Calculated properties

When a surface Si atom (bonded to O and 2 Si, and to O of the adsorbate; 1.5 Å below the adsorbate-free surface's top heavy atom) beside reacted MoO2Cl2 (inserted into a surface Si-Si bond) on silicon (100) surface (2×1) whose dimers each carry one hydrogen atom and one OH group, with all the groups on the same side of the row (0.85 nm⁻² coverage) is calculated with PBEsol ΔSCF on r2SCAN+rVV10 geometries (remark: its lab check passed, but had no case like this; other products may be lower), the core-level Si 2p3/2 binding energy (from the vacuum level of the adsorbate-free surface, calibrated to one measured line) is 105.28 eV and the core-level Si 2p3/2 binding-energy shift (relative to the substrate's own line) is 1.57 eV.